Simulation summary

- TiAl3 (I4/mmm): r²SCAN R at λ = 450 nm 54 %, R at λ = 550 nm 54 %, R at λ = 633 nm 54 %, R at λ = 650 nm 55 %
- CsI3 (Pnma): r2SCAN+rVV10 Cs 5p electron count per atom (filled states) 6.0, centroid of the occupied Cs 5p PDOS (E$_{VBM}$ = 0) -7.25 eV, I 5p electron count per atom (filled states) 5.2, centroid of the occupied I 5p PDOS (E$_{VBM}$ = 0) -1.36 eV